GGA-PBEsol run on Ba₂SrCl₆ [P-62m] finished: harmonic mean of the directional hole effective masses = 1.147 m_0, polycrystalline shear modulus in the Voigt-Reuss-Hill approximation = 17.83 GPa, modulus of elasticity (Hill average) = 46.63 GPa, elastic modulus C11 = 65.51 GPa, elastic modulus C12 = 33.44 GPa, elastic modulus C13 = 27.39 GPa
r²SCAN+D3(BJ) run on In₃NPAs [P3m1] (remark: doubtful: it includes the strain energy of another functional's geometry) finished: formation enthalpy = -0.11 eV atom⁻¹
r2SCAN meta-GGA run on Hf6CN5 [C2/m], (100) surface, 20.3 Å film finished: N(E) within ~0.2 eV of EF = 0.253 states/eV per atom
rSCAN run on 2H-SiC [P6₃mc], neutral missing carbon atom (v_C), 36-atom cell, C-rich (remark: doubtful: it includes the strain energy of another functional's geometry) finished: formation enthalpy = 5.52 eV
r2SCAN meta-GGA run on SnGeSeTe [R3m], (11-20) slab, 4.2 Å film finished: CBM depth below vacuum = 3.84 eV
LAK run on Co3Au [Pm-3m] finished: calculated VBM–CBM gap = 0.00 eV
PBE+D3(BJ) run on MoVSe₄ [P-6m2], bismuth replacing molybdenum (Bi_Mo), 1 in 4 finished: substitutional energy = 4.94 eV
GGA-PBEsol run on 2H-ZnS, (10-10) slab, 6.6 Å film finished: mean NN distance = 2.243 Å, distance between the top and bottom atomic planes of the slab = 4.745 Å, shortest interatomic distance d_min = 2.205 Å
r2SCAN meta-GGA run on pyrite-type PtSb₂ [Pa-3], (001) slab, 12.9 Å film finished: calculated minimum vertical band gap = 0.276 eV [experiment: bulk PtSb2 (Pa-3): smallest direct gap = 0.4 eV]
AM05 run on InAlGaAs₃ [C222₁] finished: average volume per atom = 24.6 Å3/atom
r²SCAN+D3(BJ) run on BiSb3Te6 [Cm], neutral Sb vacancy (site 2 of 3), 30-atom cell, from the pure elements finished: formation enthalpy = 2.04 eV
GGA-PBEsol run on Sc₂AlInN₄ [Cm] finished: conduction-band effective mass = 0.52 m_0
GGA-PBEsol run on MoS₂, neutral missing molybdenum atom (v_Mo) in a sheet, under +1.2% of biaxial strain in its plane, 36-atom cell finished: CBM depth below vacuum = 5.59 eV
DFT-LDA run on HfZrSe2Te2 [P2/m], neutral Zr vacancy, 24-atom cell finished: N(E) within ~0.4 eV of EF = 0.380 states/eV per atom
DFT-LDA run on Ga₆P₃SbAs₂ [Pm] (remark: doubtful: the gap is so narrow that the bands may be inverted) finished: conduction-band effective mass = 0.04 m_0
r²SCAN+rVV10 run on TiSn3S8 [R-3m], Sb substituting for Sn, 1 in 12 finished: substitutional energy = 0.82 eV
GGA-PBE run on Pd, (001)-cut slab, about 10 Å thick finished: N(E) within ~0.2 eV of EF = 2.185 states/eV per atom
GGA-PBE run on TaFe₂ [P6₃/mmc], zinc replacing iron (Zn_Fe) (site 2 of 2), 12.5% Zn finished: N(E) within ~0.4 eV of EF = 1.072 states/eV per atom, degree of spin polarisation around EF = 4.22 %, total magnetization of the cell = 7.925 μB, highest spin moment of any atom = 1.351 μB
GGA-PBEsol run on ordered Sn₀.₅₆₂₅Si₀.₄₃₇₅ [Cmm2] finished: a-axis lattice constant = 8.540 Å, b-axis length = 8.542 Å, lattice parameter c = 12.13 Å
GGA-PBEsol run on Li3Cl2I [I4/mmm] finished: average volume per atom = 19.9 Å3/atom
GGA-PBEsol run on Ag2CuSn [Pmn21] finished: N(E) within ~0.2 eV of EF = 0.270 states/eV per atom
r2SCAN meta-GGA run on ordered W₀.₅Mo₀.₅Te₂ [C2/m], atomically thin sheet, 2 layers finished: calculated VBM–CBM gap = 1.09 eV
GGA-PBEsol run on CoFe [P2₁/m], (010) slab, 12.0 Å film finished: N(E) within ~0.2 eV of EF = 0.933 states/eV per atom, degree of spin polarisation around EF = -68.63 %, highest spin moment of any atom = 2.864 μB
PET-OMat-S+D3(BJ) (machine-learned potential) run on ScYN₂ [C2] finished: average volume per atom = 12.8 Å3/atom
PBE+D3(BJ) run on Bi3Se4 [R-3m], neutral Se vacancy (6-fold site), 28-atom cell (remark: doubtful) finished: N(E) within ~0.4 eV of EF = 0.130 states/eV per atom
r2SCAN meta-GGA run on MgSc₂GeO₆ [P2₁/c] finished: a-axis lattice constant = 5.011 Å, b-axis length = 5.329 Å, lattice parameter c = 8.967 Å, volumetric mass density = 4.711 g/cm3, mean NN distance = 1.937 Å, cell angle beta (conventional cell) = 123.6 °
HSE06@PBE run on sinoite (Si₂N₂O), (110) slab, 14.2 Å film finished: CBM depth below vacuum = 2.52 eV
GGA-PBEsol run on rocksalt HfC [Fm-3m], (001) slab, 4.6 Å film finished: specific surface energy = 2.09 J m-2 [experiment: HfC (phase not stated): mean surface energy = 1.825 J/m² (1773 K, multiphase equilibrium)]
SevenNet-l3i5 (machine-learned potential) run on ScGaO₃ [C2/m] finished: formation enthalpy = -2.71 eV atom⁻¹
DFT-LDA run on CsRbW₄O₁₂ [F-43m] finished: formation enthalpy = -2.50 eV atom⁻¹
PBE+D3(BJ) run on ordered CdS₀.₅Se₀.₅ [P3m1], (11-20) slab, 8.6 Å film (remark: doubtful: it includes the strain energy of another functional's geometry) finished: specific surface energy = 0.43 J m-2
HSE06@PBE run on Ga₂Al₂P₃Cl₃ [C2], (100) slab, 20.5 Å film finished: valence band maximum below the vacuum level = 6.03 eV